First-principles data

amorphous phase of In-Ga-Zn-O with 1:3:6 cation stoichiometry, hydroxyl's O at interstitial H (charge +1) / LAK with a full core hole on r²SCAN geometries (remark: such values missed their lab check; a learned potential made the glass; some sites aren't minima in HSE06; some sites include a lasting rearrangement of the glass) / spread (1 s.d.) of the shift in the centre of gravity of the O K-edge absorption among 15 sites 0.20 eV / ⟨ΔE_centroid⟩ (O K-edge XAS, same atom with defect minus without, mean over the 3 sites bonded to 1 Ga and 1 Zn) 0.92 eV / ⟨ΔE_centroid⟩ (O K-edge XAS, same atom with defect minus without, mean over the 3 sites bonded to 1 In and 2 Zn) 0.99 eV / shift of the centroid of the O K-edge absorption (relative to the same atom without the defect, mean over the 3 sites where it's bonded to 3 Zn) 0.92 eV
gas-phase ion-pair formation e⁻ + InMe(NMe2) → InMe⁺ + NMe2⁻ + e⁻ / ωB97M-V//ωB97X-D3(BJ) (remark: not checked against measurements) / thermochemical threshold Eth(0 K) 7.96 eV
model native oxide of W: a-WO3, 4.1 OH nm⁻², reaction MoCl5 → MoCl4* + Cl* at a full inhibitor layer of butylphosphonic acid (bound by BuPO3H2 + OH* → PC4H10O3* + H2O; 1.4 per nm²), less one molecule per cell,, 1.46 nm² surface unit cell, gas-phase pressure of 10 Pa / transition-state theory on rev-vdW-DF2//r²SCAN+rVV10 (remark: not checked against measurements; an unconfirmed saddle; one patch of a glass that a learned potential made; with estimated vibrations) / common logarithm of the forward reaction rate coefficient (per second, from the adsorbed state) at 400 °C 12.5
tetragonal tungsten disilicide [I4/mmm, tetragonal], C11b, compression ∥ [001], all other σij = 0 / DFT (r2SCAN) (remark: past the first instability in r2SCAN) / ε_trans (⊥ load, ⊥ [100]) at ε_axial = −30% 10.9 %